compound	space group	functional	remark	net spin moment [Bohr magnetons per atom]
tetragonal Pb3Mg2GeV2O12	I41/acd	r2SCAN+U	-	0.0
monoclinic Ba4PdAs2	Cc	r2SCAN+rVV10	-	0.0
tetragonal Ba3FeMoTcO9	P4mm	r²SCAN	-	0.0
trigonal ordered Ge0.1Si0.9C	P3m1	HSE	-	0.0
tetragonal KIn2PTe2	P-4m2	r2SCAN+rVV10	-	0.0
hexagonal TiNbS4	P63/mmc	r2SCAN+rVV10	-	0.0
monoclinic Cu5S2Cl3	C2	GGA-PBEsol	-	0.0
trigonal Hf6O	P-31c	r²SCAN	-	0.0
orthorhombic ScHf2Pt3SnGeBi	Imm2	r²SCAN	-	0.0
hexagonal MoO3	P-62m	r2SCAN+rVV10	-	0.0
SrGa2TiN4	P3121	r²SCAN	-	0.0
triclinic YSbO4	P-1	r²SCAN	-	0.0
trigonal Hf11Zr4C8	P3m1	r²SCAN	the magnetic order is undecided	0.0
K2MgSn	P63/mmc	HSE06+D3	-	0.0
K2Sn2Se3	I213	r²SCAN	-	0.0
tetragonal CsRu2P2	I4/mmm	r²SCAN	-	0.0
cubic MgNi3O4	Pm-3m	r²SCAN	-	0.0
orthorhombic Bi2Ti2O7	Ima2	r2SCANh	-	0.0
tetragonal ZnFeO2	P-4m2	PBE0	-	0.0
hexagonal NaH	P63/mmc	r²SCAN	-	0.0
orthorhombic DyMnB4	Pbam	r²SCAN	4f moments left out	0.0
cubic Ba3BiN6	Pm-3	r²SCAN	-	0.0
cubic Th4C3	Pm-3m	GGA-PBEsol	-	0.0
cubic LiCuRu4O8	F-43m	r²SCAN	-	0.4